Simulation summary

Within r²SCAN+U, Li2CoO2 in P-3m1 is found to have a bulk modulus of 125 GPa.
Within r²SCAN, TiMoN2 in P-6m2, #187 is found to have a formation energy of -1.08 eV/atom.
ordered Mg0.2Zn0.8O in P3m1, #156 was studied in Boltzmann equation in r²SCAN, where its ratio of the best direction's lattice thermal conductivity to the worst's at 300 K by the Boltzmann equation in r2SCAN equals 1.88, its lattice thermal conductivity in its worst direction at 300 K by the Boltzmann equation in r2SCAN equals 19.00 W/(m K), its mean width of the phonons, as a share of their frequency, at 300 K by the Boltzmann equation in r2SCAN equals 0.82 % and its mean lattice thermal conductivity in r2SCAN at 300 K equals 30.19 W/(m K).
Within HSEsol, Rb2HgSnTe4 in I-42m, #121 is found to have a calculated band gap of 1.27 eV.